Simulation summary

compound, space group, theory, elastic tensor component C44 [GPa], νH, polycrystalline longitudinal sound velocity [km s⁻¹], isotropic aggregate VS [km s⁻¹], θD from the mean sound velocity [K]
Cd₄SSeTe₂, "P3m1, trigonal", PET-OMat-S (machine-learned potential), 12.45, 0.341, 3.344, 1.643, 173.0